r²SCAN gives Cl on O's site in amorphous In-Zn oxide (In:Zn = 2:1) (at an O site originally bonded to In at 2.11 Å, In at 2.14 Å, In at 2.16 Å, Zn at 2.39 Å) (remark: a learned potential made the glass; not checked against measurements; one site in one model) a Fermi level, counted upwards from the conduction band minimum, at which the ion takes two electrons and parts into a neutral O vacancy and a distant ion (charge +1) of 0.98 eV.
HSE predicts that substitutional Cl on the O site in amorphous In-Ga-O (In:Ga = 1:2) (O site originally coordinated by Ga (1.83 Å) and two In (2.06 and 2.15 Å)) (remark: a learned potential made the glass; not checked against measurements; one site in one model) has a Fermi level, counted upwards from the conduction band minimum, at which the ion takes two electrons and parts into a neutral O vacancy and a distant ion (charge +1) of 0.29 eV.